compound	case	theory	remark	result
gaseous CoI(CO)	name: carbonyliodocobalt	G0W0@ωB97X-D3(BJ)//ωB97X-D3(BJ)	not checked against measurements	binding energy of occupied level 1, counted from the highest, with levels of like energy grouped 8.7 eV; binding energy of occupied level 2, counted from the highest, with levels of like energy grouped 8.9 eV; binding energy of occupied level 3, counted from the highest, with levels of like energy grouped 9.5 eV; binding energy of occupied level 4, counted from the highest, with levels of like energy grouped 9.9 eV; binding energy of occupied level 5, counted from the highest, with levels of like energy grouped 10.1 eV; binding energy of occupied level 6, counted from the highest, with levels of like energy grouped 10.3 eV
gaseous La(OMe)	name: methoxolanthanum	G0W0@ωB97X-D3(BJ)//ωB97X-D3(BJ)	not checked against measurements	binding energy of occupied level 1, counted from the highest, with levels of like energy grouped 5.3 eV; binding energy of occupied level 2, counted from the highest, with levels of like energy grouped 10.7 eV; binding energy of occupied level 3, counted from the highest, with levels of like energy grouped 14.5 eV; binding energy of occupied level 4, counted from the highest, with levels of like energy grouped 15.3 eV; binding energy of occupied level 5, counted from the highest, with levels of like energy grouped 21.4 eV; binding energy of occupied level 6, counted from the highest, with levels of like energy grouped 26.1 eV
gaseous AsH2(OEt)	name: ethoxyarsine	G0W0@ωB97X-D3(BJ)//ωB97X-D3(BJ)	-	binding energy of occupied level 1, counted from the highest, with levels of like energy grouped 10.3 eV; binding energy of occupied level 2, counted from the highest, with levels of like energy grouped 10.6 eV; binding energy of occupied level 3, counted from the highest, with levels of like energy grouped 11.6 eV; binding energy of occupied level 4, counted from the highest, with levels of like energy grouped 12.7 eV; binding energy of occupied level 5, counted from the highest, with levels of like energy grouped 13.8 eV; binding energy of occupied level 6, counted from the highest, with levels of like energy grouped 13.9 eV
gaseous WCl4(OiPr)2	name: tetrachlorodiisopropoxotungsten	G0W0@ωB97X-D3(BJ)//ωB97X-D3(BJ)	not checked against measurements	binding energy of occupied level 1, counted from the highest, with levels of like energy grouped 10.3 eV; binding energy of occupied level 2, counted from the highest, with levels of like energy grouped 10.7 eV; binding energy of occupied level 3, counted from the highest, with levels of like energy grouped 10.8 eV; binding energy of occupied level 4, counted from the highest, with levels of like energy grouped 10.9 eV; binding energy of occupied level 5, counted from the highest, with levels of like energy grouped 11.1 eV; binding energy of occupied level 6, counted from the highest, with levels of like energy grouped 11.2 eV
gaseous RuO	name: ruthenium monoxide	G0W0@ωB97X-D3(BJ)//ωB97X-D3(BJ)	not checked against measurements	binding energy of occupied level 1, counted from the highest, with levels of like energy grouped 7.9 eV; binding energy of occupied level 2, counted from the highest, with levels of like energy grouped 8.7 eV; binding energy of occupied level 3, counted from the highest, with levels of like energy grouped 8.9 eV; binding energy of occupied level 4, counted from the highest, with levels of like energy grouped 10.3 eV; binding energy of occupied level 5, counted from the highest, with levels of like energy grouped 11.1 eV; binding energy of occupied level 6, counted from the highest, with levels of like energy grouped 11.1 eV
gaseous TiCl3(NSi2H6)	name: trichloro(disilylamido)titanium	G0W0@ωB97X-D3(BJ)//ωB97X-D3(BJ)	not checked against measurements	binding energy of occupied level 1, counted from the highest, with levels of like energy grouped 10.7 eV; binding energy of occupied level 2, counted from the highest, with levels of like energy grouped 11.5 eV; binding energy of occupied level 3, counted from the highest, with levels of like energy grouped 11.8 eV; binding energy of occupied level 4, counted from the highest, with levels of like energy grouped 12.1 eV; binding energy of occupied level 5, counted from the highest, with levels of like energy grouped 12.1 eV; binding energy of occupied level 6, counted from the highest, with levels of like energy grouped 12.6 eV
gaseous AsHMe	name: hydrido(methyl)arsenic	G0W0@ωB97X-D3(BJ)//ωB97X-D3(BJ)	not checked against measurements	binding energy of occupied level 1, counted from the highest, with levels of like energy grouped 8.7 eV; binding energy of occupied level 2, counted from the highest, with levels of like energy grouped 10.1 eV; binding energy of occupied level 3, counted from the highest, with levels of like energy grouped 10.5 eV; binding energy of occupied level 4, counted from the highest, with levels of like energy grouped 12.1 eV; binding energy of occupied level 5, counted from the highest, with levels of like energy grouped 12.2 eV; binding energy of occupied level 6, counted from the highest, with levels of like energy grouped 14.7 eV
gaseous NbCl5(CO)	name: carbonylpentachloroniobium	G0W0@ωB97X-D3(BJ)//ωB97X-D3(BJ)	not checked against measurements	binding energy of occupied level 1, counted from the highest, with levels of like energy grouped 10.9 eV; binding energy of occupied level 2, counted from the highest, with levels of like energy grouped 11.6 eV; binding energy of occupied level 3, counted from the highest, with levels of like energy grouped 11.8 eV; binding energy of occupied level 4, counted from the highest, with levels of like energy grouped 13.0 eV; binding energy of occupied level 5, counted from the highest, with levels of like energy grouped 13.7 eV; binding energy of occupied level 6, counted from the highest, with levels of like energy grouped 13.8 eV
gaseous RhCl2Br	name: bromodichlororhodium	G0W0@ωB97X-D3(BJ)//ωB97X-D3(BJ)	not checked against measurements; a ground state's spin is unsure	binding energy of occupied level 1, counted from the highest, with levels of like energy grouped 10.0 eV; binding energy of occupied level 2, counted from the highest, with levels of like energy grouped 10.1 eV; binding energy of occupied level 3, counted from the highest, with levels of like energy grouped 10.3 eV; binding energy of occupied level 4, counted from the highest, with levels of like energy grouped 11.1 eV; binding energy of occupied level 5, counted from the highest, with levels of like energy grouped 11.7 eV; binding energy of occupied level 6, counted from the highest, with levels of like energy grouped 12.0 eV
gaseous La(allyl)3	name: tris(allyl)lanthanum	G0W0@ωB97X-D3(BJ)//ωB97X-D3(BJ)	not checked against measurements	binding energy of occupied level 1, counted from the highest, with levels of like energy grouped 7.3 eV; binding energy of occupied level 2, counted from the highest, with levels of like energy grouped 7.6 eV; binding energy of occupied level 3, counted from the highest, with levels of like energy grouped 10.7 eV; binding energy of occupied level 4, counted from the highest, with levels of like energy grouped 11.4 eV; binding energy of occupied level 5, counted from the highest, with levels of like energy grouped 12.7 eV; binding energy of occupied level 6, counted from the highest, with levels of like energy grouped 13.1 eV
gaseous PhPO3H2	name: phenylphosphonic acid	G0W0@ωB97X-D3(BJ)//ωB97X-D3(BJ)	-	binding energy of occupied level 1, counted from the highest, with levels of like energy grouped 9.6 eV; binding energy of occupied level 2, counted from the highest, with levels of like energy grouped 9.7 eV; binding energy of occupied level 3, counted from the highest, with levels of like energy grouped 11.1 eV; binding energy of occupied level 4, counted from the highest, with levels of like energy grouped 12.1 eV; binding energy of occupied level 5, counted from the highest, with levels of like energy grouped 12.6 eV; binding energy of occupied level 6, counted from the highest, with levels of like energy grouped 13.1 eV
gaseous TiH3(SH)	name: trihydrido(sulfanyl)titanium	G0W0@ωB97X-D3(BJ)//ωB97X-D3(BJ)	not checked against measurements	binding energy of occupied level 1, counted from the highest, with levels of like energy grouped 10.6 eV; binding energy of occupied level 2, counted from the highest, with levels of like energy grouped 11.3 eV; binding energy of occupied level 3, counted from the highest, with levels of like energy grouped 11.3 eV; binding energy of occupied level 4, counted from the highest, with levels of like energy grouped 12.2 eV; binding energy of occupied level 5, counted from the highest, with levels of like energy grouped 14.5 eV; binding energy of occupied level 6, counted from the highest, with levels of like energy grouped 22.4 eV
gaseous LaMe2(OH)	name: hydroxodimethyllanthanum	G0W0@ωB97X-D3(BJ)//ωB97X-D3(BJ)	not checked against measurements	binding energy of occupied level 1, counted from the highest, with levels of like energy grouped 8.1 eV; binding energy of occupied level 2, counted from the highest, with levels of like energy grouped 8.2 eV; binding energy of occupied level 3, counted from the highest, with levels of like energy grouped 10.8 eV; binding energy of occupied level 4, counted from the highest, with levels of like energy grouped 12.7 eV; binding energy of occupied level 5, counted from the highest, with levels of like energy grouped 14.8 eV; binding energy of occupied level 6, counted from the highest, with levels of like energy grouped 20.3 eV
gaseous ZnFCl	name: chlorofluorozinc	G0W0@ωB97X-D3(BJ)//ωB97X-D3(BJ)	-	binding energy of occupied level 1, counted from the highest, with levels of like energy grouped 12.3 eV
gaseous Ti(OMe)	name: methoxotitanium	G0W0@ωB97X-D3(BJ)//ωB97X-D3(BJ)	not checked against measurements; a ground state's spin is unsure	binding energy of occupied level 1, counted from the highest, with levels of like energy grouped 6.5 eV; binding energy of occupied level 2, counted from the highest, with levels of like energy grouped 6.8 eV; binding energy of occupied level 3, counted from the highest, with levels of like energy grouped 10.2 eV; binding energy of occupied level 4, counted from the highest, with levels of like energy grouped 14.8 eV; binding energy of occupied level 5, counted from the highest, with levels of like energy grouped 14.9 eV; binding energy of occupied level 6, counted from the highest, with levels of like energy grouped 15.0 eV
gaseous W(C6H6)2	name: bis(benzene)tungsten	G0W0@ωB97X-D3(BJ)//ωB97X-D3(BJ)	not checked against measurements	binding energy of occupied level 1, counted from the highest, with levels of like energy grouped 4.9 eV; binding energy of occupied level 2, counted from the highest, with levels of like energy grouped 6.2 eV; binding energy of occupied level 3, counted from the highest, with levels of like energy grouped 9.7 eV; binding energy of occupied level 4, counted from the highest, with levels of like energy grouped 10.2 eV; binding energy of occupied level 5, counted from the highest, with levels of like energy grouped 11.9 eV; binding energy of occupied level 6, counted from the highest, with levels of like energy grouped 12.2 eV
gaseous SiHEt2	name: diethylhydridosilicon	G0W0@ωB97X-D3(BJ)//ωB97X-D3(BJ)	not checked against measurements	binding energy of occupied level 1, counted from the highest, with levels of like energy grouped 7.8 eV; binding energy of occupied level 2, counted from the highest, with levels of like energy grouped 10.6 eV; binding energy of occupied level 3, counted from the highest, with levels of like energy grouped 11.1 eV; binding energy of occupied level 4, counted from the highest, with levels of like energy grouped 11.3 eV; binding energy of occupied level 5, counted from the highest, with levels of like energy grouped 12.7 eV; binding energy of occupied level 6, counted from the highest, with levels of like energy grouped 13.2 eV
gaseous BaF	name: barium monofluoride	G0W0@ωB97X-D3(BJ)//ωB97X-D3(BJ)	not checked against measurements	binding energy of occupied level 1, counted from the highest, with levels of like energy grouped 4.9 eV; binding energy of occupied level 2, counted from the highest, with levels of like energy grouped 12.2 eV; binding energy of occupied level 3, counted from the highest, with levels of like energy grouped 12.4 eV; binding energy of occupied level 4, counted from the highest, with levels of like energy grouped 32.6 eV
gaseous Sn(OH)(acac)	name: (acetylacetonato)(hydroxo)tin	G0W0@ωB97X-D3(BJ)//ωB97X-D3(BJ)	-	binding energy of occupied level 1, counted from the highest, with levels of like energy grouped 9.2 eV
gaseous Si(NMe2)3(OiPr)	name: tris(dimethylamino)(isopropoxy)silane	G0W0@ωB97X-D3(BJ)//ωB97X-D3(BJ)	-	binding energy of occupied level 1, counted from the highest, with levels of like energy grouped 8.1 eV; binding energy of occupied level 2, counted from the highest, with levels of like energy grouped 8.6 eV; binding energy of occupied level 3, counted from the highest, with levels of like energy grouped 10.3 eV; binding energy of occupied level 4, counted from the highest, with levels of like energy grouped 11.0 eV; binding energy of occupied level 5, counted from the highest, with levels of like energy grouped 12.1 eV; binding energy of occupied level 6, counted from the highest, with levels of like energy grouped 12.8 eV
gaseous SnOI2	name: diiodooxotin	G0W0@ωB97X-D3(BJ)//ωB97X-D3(BJ)	-	binding energy of occupied level 1, counted from the highest, with levels of like energy grouped 9.8 eV
gaseous RhF2	name: rhodium difluoride	G0W0@ωB97X-D3(BJ)//ωB97X-D3(BJ)	not checked against measurements	binding energy of occupied level 1, counted from the highest, with levels of like energy grouped 10.9 eV; binding energy of occupied level 2, counted from the highest, with levels of like energy grouped 11.1 eV; binding energy of occupied level 3, counted from the highest, with levels of like energy grouped 12.2 eV; binding energy of occupied level 4, counted from the highest, with levels of like energy grouped 12.7 eV; binding energy of occupied level 5, counted from the highest, with levels of like energy grouped 14.0 eV; binding energy of occupied level 6, counted from the highest, with levels of like energy grouped 14.5 eV
gaseous PdH(acac)	name: (acetylacetonato)hydridopalladium	G0W0@ωB97X-D3(BJ)//ωB97X-D3(BJ)	not checked against measurements	binding energy of occupied level 1, counted from the highest, with levels of like energy grouped 8.6 eV; binding energy of occupied level 2, counted from the highest, with levels of like energy grouped 9.1 eV; binding energy of occupied level 3, counted from the highest, with levels of like energy grouped 9.8 eV; binding energy of occupied level 4, counted from the highest, with levels of like energy grouped 10.0 eV; binding energy of occupied level 5, counted from the highest, with levels of like energy grouped 10.3 eV; binding energy of occupied level 6, counted from the highest, with levels of like energy grouped 11.6 eV